Simulation summary

crystal; space group; system; method; remark; result
one Cr atom on free-standing monolayer 1T-HfS2 with two S vacancies, one in each face and as close as they can be; -; -; RPBE on r2SCAN+rVV10 geometries; not checked against measurements; energy barrier for passing through the monolayer from the landing site 1.76 eV
a-InGaZnO (In:Ga:Zn = 3:1:2); -; O atom (bonded to 3 In and 1 Zn at 1.99 to 2.39 Å), pristine, quenched model 6; r2SCAN; "such values missed their lab check; a learned potential made the glass"; "¹⁷O quadrupole coupling constant (C_Q) -1.71 MHz; ηQ 0.69"
a-InGaZnO (In:Ga:Zn = 5:1:6); -; "Zn atom (bonded to 4 O; 3.45 Å from the defect) at an O vacancy holding one H (charge -1; as H on metal; the missing O was bonded to 1 In and 3 Zn; nearest metals Zn at 1.6 Å, Zn at 1.8 Å, In at 2.0 Å, Zn at 2.2 Å and Zn at 3.1 Å)"; HSE06 on r2SCAN geometries; "such values missed their lab check; a learned potential made the glass; it may ionize in a larger cell; metals trap two of the electrons, and in HSE06 such forms are almost never as stable as charge +1; the sign means little, as η is near 1"; ⁶⁷Zn quadrupole coupling C_Q (eQV_zz/h) -12.2 MHz
TiO2:Pb (rutile, 1 Pb_Ti + 1 V_O in 8 f.u.); -; energetically most favorable arrangement found, stress-free monoclinic cell (Cm); PBEsol; "not checked against measurements; the rutile cell is partly reconstructed"; calculated energy gap 2.26 eV
gas-phase reaction SiH2I2 + NH3 → SiHI2(NH2) + H2; -; -; ωB97M(2)//PBE0-D3(BJ); -; ΔH_rxn at 298 K -51.0 kJ mol⁻¹
the aqueous cleavage of the Si-O bond of Si(OSiH3)2(NH2)-OSiH3 (a cluster model of silicon oxynitride) by HF with H3O⁺; -; 3 further explicit waters, etchant at 1 mol/L, its parts already together, an alternative to the lowest path found, associative path; ωB97M-V/C-PCM//B3LYP-D4; this method missed its lab check; overall free-energy barrier ΔG‡ (25 °C, largest climb from the reactants or any earlier minimum) 32.2 kJ mol⁻¹
hydroxylated α-cristobalite SiO2(101) (single silanols, 4.9 OH/nm²); -; "band of the O-C stretch of CH3 bonded to O (mixed with the skeletal bend at Si bonded to C and three O; 2 modes per cell) at the reacting site after the step O-H* + SiPh(OMe)3 → O-SiPh(OMe)2* + MeOH, 1.6 nm² supercell"; r2SCAN+rVV10; "such values missed their lab check in r2SCAN+rVV10; the product may have lower forms"; "mean harmonic wavenumber weighted by IR intensity 1089 cm⁻¹; ω_harm (D in place of H) 1103 cm⁻¹"
indium gallium oxide (amorphous, 1 In per 5 Ga); -; "In atom (neighbours O at 2.06, 2.15, 2.18 and 2.24 Å; nearest metal Ga at 3.04 Å; 3.74 Å from the defect) with the most spin in its sphere at an O vacancy holding one H (charge 0; as H on metal; the missing O was bonded to 3 Ga; nearest metals Ga at 1.8 Å, Ga at 2.1 Å, Ga at 2.3 Å, Ga at 3.2 Å and Ga at 3.3 Å)"; HSE06 on r2SCAN geometries; "a learned potential made the glass; it may ionize in a larger cell; this form is never the stable one in HSE06"; "s-orbital spin population in the atom's PAW sphere 0.105 electrons; p-projected spin density integrated over the atomic PAW sphere 0.054 electrons; d-projected spin population within the atomic PAW sphere 0.014 electrons"
pristine copper (111) substrate; -; "F atom (in F3Ge; bonded to Ge, and to Cu of the surface; one of 2 alike) of reacted GeF4 (split into F3Ge (on Cu) and F (on Cu)), adsorbed at an areal density of 1.14/nm²"; r2SCAN ΔSCF on r2SCAN+rVV10 geometries; "not checked against measurements; other products may be lower"; "F 1s binding energy shift relative to F bonded to Ge in gas-phase GeF4 (work function of the adsorbate-free surface added) -4.89 eV; initial-state component of the F 1s binding energy shift with respect to F bound to Ge in gaseous GeF4, vacuum-referenced by adding the adsorbate-free surface's work function -1.56 eV; final-state term of ΔBE(F 1s) vs. F bonded to Ge in gas-phase GeF4, after adding the work function Φ of the adsorbate-free surface -3.33 eV"
the gas-phase reaction Ge(NiPr2)4 → Ge(NiPr2)3 + NiPr2; -; -; ωB97M(2)//PBE0-D3(BJ); not checked against measurements; BDE at 298 K 233.5 kJ mol⁻¹
reaction Ni(tmeda)Cl2* + SiH3* → Ni(tmeda)Cl* + SiH3Cl* on Ni-terminated δ-Ni2Si(100) (axes b < a < c); -; tmeda: tetramethylethylenediamine; harmonic transition-state theory on rev-vdW-DF2; this method missed its lab check on barriers; "log10 of the forward rate coefficient in s⁻¹ per surface site at 200 °C, for unit coverages of the reactants 0.3; log10 of the forward rate coefficient in s⁻¹ per surface site at 300 °C, for unit coverages of the reactants 2.6; log10 of the forward rate coefficient in s⁻¹ per surface site at 400 °C, for unit coverages of the reactants 4.3; log10 of the reverse reaction rate per site in s⁻¹ at unit coverages and 300 °C -5.4"
pristine (110) facet of W; -; ordered monolayer of the amine C6H7N (R-NH2 → RNH2*, R = phenyl), 2-molecule cell, 4.04 molecules/nm²; BEEF-vdW on rev-vdW-DF2 geometries; not checked against measurements; "energy change per molecule on reaction of the gas with the uncoated surface (negative if energy is released) -0.64 eV; bare-surface work function Φ0 5.07 eV"
Al; No. 225; freestanding [100]-oriented nanowire, 1.51 nm in diameter,, periodic cell of 45 atoms, current parallel to the wire, at 300 K; RPBE on rescaled r2SCAN geometries; not checked against measurements; "ballistic conductance for a Fermi level shift of -0.2 eV 26.8 G₀; ballistic conductance for a Fermi level shift of -0.1 eV 28.1 G₀; ballistic conductance for a Fermi level shift of +0.1 eV 28.3 G₀; ballistic conductance for a Fermi level shift of +0.2 eV 29.6 G₀"
F-covered monoclinic HfO2(-111), 18.3 F atoms/nm²; -; reaction HfH* + 3 F* → Hf vacancy + HfHF3(g) at a top Hf atom (originally bonded to already come out onto the surface, 6.3 Å from its site, and has 6 F), 1.31 nm² supercell with the surface rebuilt; HSE06-D3(BJ)//r2SCAN+rVV10; "not checked against measurements; the surface has many rebuilt forms, and lower ones may exist; the surface is metastable, as it has a lower form"; ΔE_des of the etch product 2.51 eV
a-InGaZnO (In:Ga:Zn = 2:1:1); -; "O atom (neighbours Zn at 1.92 Å (which has 4 O), In at 2.06 Å (6 O), In at 2.13 Å (6 O), In at 2.23 Å (5 O); 3.37 Å from the defect) at an O vacancy holding one H (charge -1; as H on metal; the missing O was bonded to 1 In and 2 Ga; nearest metals Ga at 1.9 Å, In at 2.0 Å, Ga at 2.7 Å, Zn at 3.1 Å and Zn at 3.3 Å)"; r2SCAN; "such values missed their lab check; a learned potential made the glass; it may ionize in a larger cell; metals trap two of the electrons, and in HSE06 such forms are almost never as stable as charge +1"; "¹⁷O quadrupole coupling constant (C_Q) -1.67 MHz; ηQ 0.32"
Al(CH3)3Br adsorbed on Al/Sc-terminated Al3Sc(111); -; -; rev-vdW-DF2; an adsorbate has partly split; "adsorbate net charge from Bader charge analysis -0.83 e; change in work function due to adsorption of one adsorbate per 1.16 nm² 0.12 eV; top harmonic vibrational frequency of the adsorbed species 3008 cm⁻¹"